## TlBiF$_6$ (space group P$\bar{6}$m2)
r2SCAN results
theoretical minimum vertical gap between the valence and conduction bands: 2.19 eV

## Gd$_2$CCl$_2$ (space group P$\bar{3}$m1)
PBE results
magnetic moment: 2.80 Bohr magnetons per atom

## disodium oxalate (Na$_2$C$_2$O$_4$) (space group P2$_1$/c)
r2SCAN+rVV10 results
magnetic moment: 0.00 Bohr magnetons per atom

## RbKNaSb (space group F$\bar{4}$3m), element: Na
PBEsol, harmonic results
one-dimensional root mean square displacement of sodium atoms at 298 K (PBEsol): 0.212 Å

## RbLiBeF$_4$ (space group P6$_3$)
G₀W₀@r2SCAN results
theoretical direct–fundamental quasiparticle gap difference (G₀W₀, electron–hole interaction neglected): 0.05 eV

## LiYCoGa$_5$ (space group P4/nmm)
r2SCAN results
ρ$_{calc}$: 6.53 g/cm³
cohesive energy (E$_{coh}$): 3.47 eV per atom
electronic DOS g(E$_F$): 0.387 per eV per atom

## K$_2$Cd$_3$Sn$_2$ (space group I2$_1$3), spin-restricted
r2SCAN results
ρ$_{calc}$: 4.15 g/cm³
cohesive energy (E$_{coh}$): 1.70 eV per atom
electronic DOS g(E$_F$): 0.16 per eV per atom

## Mn2VO6 (space group Pbcn)
r2SCAN+U results
maximum local moment m$_{max}$: 3.03 μ_B
saturation magnetisation μ_0M_s: 0.95 T
magnitude of the spin polarization at the Fermi level: 100 %
E(lowest non-FM order) − E(FM): 24 meV per magnetic atom

## Pd$_2$ZnAs (space group Cmcm)
r2SCAN results
incompressibility: 139 GPa

## K7I5 (space group C2/m)
HSEsol results
magnetic moment: 0.00 Bohr magnetons per atom

## Mn$_3$RhSi (space group P2$_1$)
PBE results
maximum local moment m$_{max}$: 3.03 μ_B
saturation magnetisation μ_0M_s: 0.00 T
magnitude of the spin polarization at the Fermi level: 0.0 %
E(lowest non-FM order) − E(FM): -171 meV per magnetic atom

## NbFe4Al5 (space group C2/m)
PBEsol results
formation energy per atom: -0.35 eV per atom

## cubic TlTaXeCl6 (space group F-43m, cubic)
HSE06 results
theoretical band gap E$_g$: 3.53 eV

## Na2Be2GeSe (space group Pmm2)
r2SCAN+rVV10 results
magnetic moment: 0.00 Bohr magnetons per atom

## AuVS$_2$ (space group P6$_3$/mmc), spin-restricted
r2SCAN results
incompressibility: 115 GPa

## Fe$_3$Ir (space group P4/mmm)
r2SCAN results
maximum local moment m$_{max}$: 3.08 μ_B
saturation magnetisation μ_0M_s: 2.18 T
magnitude of the spin polarization at the Fermi level: 12 %
E(lowest non-FM order) − E(FM): 183.6 meV per magnetic atom

## Sr2Zn2As3 (space group C2/m)
r2SCAN results
magnetic moment: 0.00 Bohr magnetons per atom

## Mn$_6$Co$_{11}$Ga$_{15}$ (space group R$\bar{3}$m)
r2SCAN results
remark: the magnetic order is undecided
magnetic moment: 0.00 Bohr magnetons per atom

## Ba$_2$CoO$_4$ (space group Cmcm)
r2SCAN results
theoretical band gap E$_g$: 1.44 eV

## Cr$_2$V$_3$Se$_6$ (space group C2/m)
r2SCAN results
maximum local moment m$_{max}$: 2.89 μ_B
saturation magnetisation μ_0M_s: 0.00 T

## Co$_8$O$_3$(PO$_4$)$_4$Cl (space group P1)
r2SCAN+U results
maximum local moment m$_{max}$: 2.80 μ_B
saturation magnetisation μ_0M_s: 0.03 T
E(lowest non-FM order) − E(FM): -63 meV per magnetic atom

## SrMgTiO4 (space group C2/m)
r2SCAN results
ρ$_{calc}$: 4.40 g/cm³
energy above the lowest-energy combination of other phases: 69 meV per atom
cohesive energy (E$_{coh}$): 6.04 eV per atom

## CaRuSi (space group P4/nmm)
r2SCAN results
cell volume per atom: 20.0 Å³ per atom

## Ta$_2$W$_2$C$_3$ (space group R$\bar{3}$m)
r2SCAN results
ρ$_{calc}$: 15.45 g/cm³
energy above the lowest-energy combination of other phases: 71 meV per atom
cohesive energy (E$_{coh}$): 8.19 eV per atom
electronic DOS g(E$_F$): 0.31 per eV per atom

## HgPdI$_3$ (space group P$\bar{1}$)
vdW-DF3-opt2 results
magnetic moment: 0.00 Bohr magnetons per atom

## CrMoO$_4$ (space group P$\bar{4}$2$_1$m)
r2SCAN+U results
theoretical band gap E$_g$: 1.05 eV

## NaCrH$_4$ (space group P2$_1$)
r2SCAN results
ρ$_{calc}$: 2.49 g/cm³
energy above the lowest-energy combination of other phases: 36 meV per atom
cohesive energy (E$_{coh}$): 2.43 eV per atom

## Rb$_4$OBr$_2$ (space group I4/mmm)
r2SCAN results
ρ$_{calc}$: 3.36 g/cm³
energy above the lowest-energy combination of other phases: 8 meV per atom
cohesive energy (E$_{coh}$): 2.81 eV per atom

## LaPt$_3$P (space group P4/nmm)
r2SCAN results
magnetic moment: 0.00 Bohr magnetons per atom

## Tl$_2$MgSnSe$_4$ (space group I$\bar{4}$2m)
r2SCAN+rVV10 results
cell volume per atom: 27.5 Å³ per atom

## ThNi$_4$Be$_5$Si$_4$ (space group I4/mcm)
r2SCAN results
theoretical band gap E$_g$: 0.00 eV

## HoThAsSe (space group R3m)
r2SCAN results
incompressibility: 89 GPa